When Sc3Ag2Zn in P4/mmm is calculated with PBEsol+SOC, the N(E) within ~0.2 eV of E_F is 0.863 states/eV per atom. When rhombohedral Zr2Ti2Ru in R-3m, No. 166 is calculated with HSE, the N(E) within ~0.2 eV of E_F is 0.386 states/eV per atom. When tetragonal LaSiAl3 in I4mm, No. 107 is calculated with OFR2, the N(E) within ~0.2 eV of E_F is 0.408 states/eV per atom. When cubic CuZn3Te4 in P-43m, No. 215 (ε_biax = +2% in the (110) plane) is calculated with DFT-LDA (remark: doubtful: the k-mesh, or the interpolation on it, may be too coarse), the N(E) within ~0.2 eV of E_F is 0.450 states/eV per atom. When trigonal Cd4Bi in P-3m1, No. 164 (lattice fixed to that of In4Bi) is calculated with r²SCAN, the N(E) within ~0.2 eV of E_F is 0.423 states/eV per atom. We ran r²SCAN+SOC on orthorhombic Mg5Cu3 in Cmmm, No. 65 (lattice fixed to that of Mg5Au3) and found that its N(E) within ~0.2 eV of E_F is 0.295 states/eV per atom. When orthorhombic MgPd5 in Cmmm, No. 65 (ε_biax = +2.4% in the (001) plane) is calculated with r²SCAN+SOC, the N(E) within ~0.2 eV of E_F is 0.989 states/eV per atom, the E(ε) − E(0) is 6.688 meV/atom and the avg. in-plane stress (+ = tension) is 2.444 GPa. We ran HISS on tetragonal LiNiP in P4/nmm, No. 129 and found that its N(E) within ~0.2 eV of E_F is 0.465 states/eV per atom.